Calculated properties

When the gas-phase reaction [InH2(OH)]2 → 2 InH2(OH) is calculated with ωB97M(2)//PBE0-D3(BJ) (remark: not checked against measurements), the reaction enthalpy for dissociation at 298 K is 203.5 kJ mol⁻¹.
We ran RPBE//rev-vdW-DF2 on adsorbed Mo(HBr)N on β-phase Mo2N(001) with a mixed Mo–N termination (remark: the same calculation in rev-vdW-DF2 missed its lab check) and found that its formation energy relative to Mo(s), HBr(g), NH3(g) and H2(g) is 1.38 eV.
When the reaction IrCl3* + Al* → IrCl2* + AlCl* on Ir(111) is calculated with harmonic transition-state theory on RPBE//rev-vdW-DF2 (remark: a bond is so stretched that an adsorbate may be little more than its pieces), the lg(k_rev/s⁻¹) at 300 °C, site-normalised, unit coverages is -3.6.
We ran LAK on r2SCAN geometries on a Zn atom (bonded to 5 O; to 4 O without the defect; 2.22 Å from the defect) at interstitial H (charge +1; as a hydroxyl; nearest metals Zn at 2.2 Å, Zn at 2.4 Å, In at 2.5 Å, Ga at 2.7 Å and Ga at 2.8 Å) in glassy InGaZnO4 (remark: such values missed their lab check; a learned potential made the glass) and found that its zinc-67 quadrupolar coupling C_Q is -12.2 MHz.
We ran r2SCAN+rVV10 on the reaction 1/2 O2(g) → O(surface) on Al(110) slab, initially bare, with O surface coverage of 6.7 atoms per square nanometre (periodic surface cell, 0.90 nm² in area) (remark: this method missed its lab check; a rebuilt layer, which a real surface needn't reach) and found that its mean ΔE_rxn from zero up to this coverage is -4.72 eV and its mean differential reaction energy over the coverage step from 4.4 per nm² to this coverage is -5.05 eV.
We ran PBEsol + Kubo-Greenwood on randomly distributed substitutional Cu on Al sites in rhodium aluminide (RhAl) (Pm-3m) (24% of Al sites, equivalent to 11.8 per 100 total lattice sites, no thermal vibrations, isotropic average) (remark: not checked against measurements) and found that its residual electrical resistivity is 40.2 μΩ·cm and its concentration-normalised residual resistivity of the defects is 3.4 μΩ cm per % of sites.
We ran r2SCAN + Landauer transport on Al substituting for Ni at the Σ3 (111)[1-10] symmetric tilt grain boundary in CsCl-type NiAl (3.52 solute atoms per nm²) (remark: this method missed its lab check on pure metals' clean boundaries; may not be converged) and found that its increase in resistance-area product over the clean boundary is 0.222 fΩ m², its RA is 0.921 fΩ m², its mean electron reflectivity is 49.9 % and its Landauer conductance per unit cross-sectional area is 0.5420 ×10¹⁵ S/m².
We ran RPBE on zirconium–aluminum divacancy in ZrAl (Cmcm) (remark: not checked against measurements) and found that its E_bind for Al vacancy and Zr vacancy (energy cost of separating the pair) is 0.69 eV.
We ran optB88-vdW//rev-vdW-DF2 on Ru(CH3)F4(ads) → RuF4(ads) + CH3(ads) on RuAl(100) with Al termination (remark: the same calculation in rev-vdW-DF2 missed its lab check; further bonds break past the saddle) and found that its activation energy from the adsorbed reactant is 2.43 eV.
When a free-standing (011) film of 8 cation layers cut from polar orthorhombic (Pca21) HfO2 (polar axis c, with 1 × (O replaced by NH) on each face per 37 Å² cell) is calculated with r2SCAN+rVV10 (remark: not checked against measurements; it may have no barrier to the lower form; only metastable), the mean cation q_Bader (cation layer 1 from the +P face) is 2.54 e, the mean cation q_Bader (cation layer 2 from the +P face) is 2.64 e, the mean cation q_Bader (cation layer 3 from the +P face) is 2.65 e, the mean cation q_Bader (cation layer 4 from the +P face) is 2.65 e, the mean cation q_Bader (cation layer 5 from the +P face) is 2.65 e and the mean cation q_Bader (cation layer 6 from the +P face) is 2.64 e.
We ran transition-state theory on rev-vdW-DF2//r2SCAN+rVV10 on the reaction Ru(tmm)(CO)3 → Ru(tmm)(CO)2* + CO* (Ru(tmm)(CO)3 = tricarbonyl(trimethylenemethane)ruthenium) at a full inhibitor layer of 1,3-dimethylimidazol-2-ylidene (bound by IMe → C5H7N2* + ½ H2; 3.8 per nm²) on bare Ru(0001) (1.57 nm² cell, gas at 10 Pa) (remark: not checked against measurements; from a constrained structure, not a true saddle; the final products' energy is unknown; with estimated vibrations) and found that its log10(net TOF / s⁻¹) at 150 °C, without competing reactions is -47.0, its log10(net TOF / s⁻¹) at 250 °C, without competing reactions is -38.3 and its log10(net TOF / s⁻¹) at 350 °C, without competing reactions is -32.3.
When the first intermediate in the aqueous cleavage of the Ge-O bond of Ge(OH)3-OSiH3 (a cluster model of SiGe's oxide) by NH3 (3 further explicit waters, etchant at 1 mol/L, associative path; at this point: adduct) is calculated with B3LYP-D4/C-PCM, the r(Ge–O_leaving) is 1.862 Å, the Ge–N bond distance (new bond) is 2.083 Å and the angle between the newly formed bond and the leaving-group bond is 175 °.
We ran r²SCAN on Pd on Si's site next to interstitial H in diamond cubic Si (Fd-3m) (net spin 0 μB at charge +1 and 1 μB at charge 0) (remark: such values missed their lab check) and found that its lattice relaxation energy in charge state +1, starting from the relaxed structure of charge state 0 is 0.11 eV, its Huang–Rhys factor in charge state +1, starting from the geometry of charge state 0 is 6.3, its effective phonon frequency ħΩ for charge state +1 in the +1/0 configuration coordinate diagram is 18 meV, its lattice relaxation energy in charge state 0, starting from the relaxed structure of charge state +1 is 0.09 eV, its Huang–Rhys factor in charge state 0, starting from the geometry of charge state +1 is 6.0 and its effective phonon frequency ħΩ for charge state 0 in the +1/0 configuration coordinate diagram is 15 meV.
We ran r2SCAN+rVV10 on rescaled PBEsol geometries on a (221)-oriented surface of elemental rhodium (Rh) (Fm-3m) (stepped surface with (111) terraces, unreconstructed) (remark: not checked against measurements; run without spin, though a magnetic state lies lower) and found that its surface formation energy is 2.89 J/m^2.
We ran ωB97X-D3(BJ) on gaseous CuF2⁺ (triplet, cation of: copper difluoride) (remark: a ground state's spin is unsure) and found that its zero-point energy is 0.087 eV.
When gaseous HfF3(NH3)⁻ (anion of: amminetrifluorohafnium) is calculated with ωB97M-V//ωB97X-D3(BJ), the GS spin multiplicity is 1.
We ran scalar-relativistic PBE0 on an isolated neutral Ne–Cs atom pair (lowest state found, impact parameter b = 0, vs. Ecm) (remark: not checked against measurements; the basis may hold a barely bound electron too tightly) and found that its minimum interatomic separation R_min in a collision at 3000 eV is 0.3389 Å.
When GeF3(OH)⁻(g) → GeF2(OH)⁻(g) + F(g) is calculated with ωB97M-V//ωB97X-D3(BJ) (remark: not checked against measurements), the energy of dissociation at 0 K is 3.02 eV.
When CH4 adsorbed on Mo(111) is calculated with detailed balance with unit sticking on rev-vdW-DF2 (remark: this method missed its lab check on binding energies), the log10(k_des/s⁻¹) at 200 °C is 11.3, the log10(k_des/s⁻¹) at 300 °C is 11.5 and the log10(k_des/s⁻¹) at 400 °C is 11.6.
When gaseous Mg(iPr-amd)2 (name: bis(N,N'-diisopropylacetamidinato)magnesium) is calculated with ωB97M-V//ωB97X-D3(BJ) (remark: not checked against measurements), the vertical ionisation energy (VIE) is 7.04 eV and the adiabatic ionisation potential (AIP) is 6.81 eV.
We ran transition-state theory on HSE06-D3(BJ)//r2SCAN+rVV10 on the reaction N-AlMeCl* + NH3 → N-AlCl(NH2)* + CH4 (co-reactant's ligand exchange; following N-H* + AlMe2Cl → N-AlMeCl* + CH4; the grafted Al is bonded to one N and two NH2 of the surface) on β-Si3N4 (0001) surface with NH2 and NH densities of 6.0 and 6.0 nm⁻², respectively (slab model with a 1.50 nm² lateral cell) (remark: r2SCAN+rVV10 missed its lab check on barriers) and found that its common logarithm of the rate constant in s⁻¹ for the adsorbed reactant to cross the barrier at 300 °C is 0.5 and its common logarithm of the rate constant in s⁻¹ for the adsorbed reactant to cross the barrier at 400 °C is 2.3.
When an O atom (bonded to 4 Zn; 2.37 Å from the defect) at an O vacancy holding one H (charge -1; as H on metal; the missing O was bonded to 1 In, 1 Ga and 2 Zn; nearest metals Zn at 1.4 Å, Ga at 1.6 Å, Zn at 2.3 Å, In at 2.4 Å and Ga at 3.4 Å) in amorphous In-Ga-Zn oxide (In:Ga:Zn = 1:3:2) is calculated with r²SCAN (remark: such values missed their lab check; a learned potential made the glass; it may ionize in a larger cell; metals trap two of the electrons, and in HSE06 such forms are almost never as stable as charge +1; the sign means little, as η is near 1), the C_Q(¹⁷O) is 2.89 MHz and the quadrupolar asymmetry parameter ηQ is 0.99.
When an isolated neutral I–Ir atom pair (zero of energy at infinitely separated atoms, lowest electronic state obtained) is calculated with scalar-relativistic ωB97M-V (remark: not checked against measurements; lacks spin-orbit coupling, which matters here), the E_int at R = 2 Å is 0.349 eV and the E_int at R = 2.2 Å is -2.027 eV.
We ran HSE on interstitial O in amorphous In-Ga oxide (In:Ga = 2:1) (at a site where it rests at charge 0 as a peroxide ion, with O bonded to Ga at 1.96 Å, Ga at 2.23 Å, and O bonded to Ga at 1.96 Å, In at 2.28 Å, Fermi level at the conduction band minimum, against ½O2) (remark: a learned potential made the glass; not checked against measurements, and a related check on crystals missed; a single hole may be bound too weakly; one site in one model) and found that its charged-state formation energy (q = -1) is 0.74 eV.
We ran PBE0-D3(BJ)//ωB97X-D3(BJ) on the dissociative (e,2e) reaction of gas-phase NBr3 leading to neutral NBr2 and the Br⁺ ion (remark: not checked against measurements) and found that its thermochemical onset at 0 K is 12.83 eV.
When the Al vacancy on Al-terminated D513 Ni2Al3(0001) (unreconstructed surface, lowest-energy termination) is calculated with r²SCAN (remark: not checked against measurements; this ideal face wouldn't be stable in equilibrium), the frequency factor from Vineyard theory is 200 THz and the imaginary-mode frequency magnitude νi at the TS is 1.4 THz.
We ran r2SCAN+rVV10//rev-vdW-DF2 on adsorbed SiN(CH3)2 on Co/Si-terminated CoSi(100) (remark: the same calculation in rev-vdW-DF2 missed its lab check; the slab's lower magnetic state isn't used) and found that its energy of formation from CH4(g), NH3(g), SiH4(g) and H2(g) is 0.87 eV.
When the aqueous conversion of [Zr(CHO2)(OH)3(H2O)2] (distorted octahedral, singlet, ligand bound by 1 carboxyl O) to [Zr(CHO2)(OH)3(H2O)3] (pentagonal bipyramidal, singlet, ligand bound by 1 carboxyl O) (balanced by liquid water; ligand, in any protonation state: formate) is calculated with r2SCAN-D4/SMD//B3LYP-D4 with no outer waters (remark: not checked against measurements), the ΔG⦵ at 25 °C is 28.5 kJ mol⁻¹.
We ran r²SCAN on polar orthorhombic (Pca21) ZrO2 with Ge on 6.25% of the cation sites ((111) film at 0% biaxial strain, one quasi-random Zr30Ge2O64 cell, uniform polarization reversal through the tetragonal structure) (remark: not checked against measurements) and found that its energy barrier to polarisation reversal, ΔEb is 17.6 meV per formula unit, its ΔE between final and initial polarization states, E_final − E_initial, with dopants kept on their original sites is 10.0 meV per formula unit and its c-axis spontaneous polarization, half the polarization change on switching is 40.6 μC/cm2.
We ran transition-state theory on optB88-vdW//r2SCAN+rVV10 (no better than guessing on published processes) on the initial uptake of dichlorobis(cyclopentadienyl)hafnium after the inhibitor (dimethylamino)trimethylsilane (100 Pa; a layer with a one-molecule gap in each cell wherever it stays) on pristine Cu(111) compared to a-HfO2 with a surface OH density of 6.7 per nm² (at 10 Pa precursor) (remark: r2SCAN+rVV10 missed its lab check on sticking probabilities; first steps on ideal surfaces, not a film's selectivity; one patch of a glass that a learned potential made; the limits are for a further step that takes 1 s or no time; this approach missed its lab check on selectivity; uptake on Cu(111) may be too high; uptake on HfO2 is rough) and found that its lower limit of the common logarithm of the Cu(111)-to-HfO2 uptake-rate ratio at 150 °C is -9.2, its lower limit of the common logarithm of the Cu(111)-to-HfO2 uptake-rate ratio at 250 °C is -3.4, its upper limit of the log10 uptake-rate ratio Cu(111)/HfO2 at 150 °C is 6.0 and its upper limit of the log10 uptake-rate ratio Cu(111)/HfO2 at 250 °C is 4.7.
When 2H-MoSe2 (space group P63/mmc) with V replacing 2% of the Mo atoms (3.2×10²⁰ cm⁻³) (layered crystal in bulk form, neutral dopant superlattice, r2SCAN+rVV10 cell parameters of the undoped host, SOC excluded) is calculated with r2SCAN on r2SCAN+rVV10 geometries (remark: the same calculation in HSE06 missed its lab check), the optical mass m_opt of the pristine host in the rigid-band approximation (RBA) at equivalent hole doping is 0.960 m_0 and the bare plasma frequency ωp of the pristine host under rigid-band p-type doping to the same carrier density is 0.681 eV.
We ran HSE on O replacing N in Al7BN8 (Cm) (ordered alloy, Wyckoff position 2a, neighbors: 1 B + 3 Al, mean distance 1.83 Å) (remark: this charge state isn't settled) and found that its nearest-neighbor O-Al distance (charge state +1) is 1.82 Å, its O dopant offset from the lattice site at q = +1 is 0.49 Å, its nearest-neighbor O-Al distance (charge state -1) is 1.81 Å and its O dopant offset from the lattice site at q = -1 is 0.51 Å.